Zr_Mo + H adatom pair in a suspended 2H-MoTe2 monolayer was studied in HSE06 hybrid DFT, where its lowest-energy charge state for a mid-gap Fermi level equals -1 e, its highest stable charge state equals 0.00 e and its minimum stable charge state equals -1 e.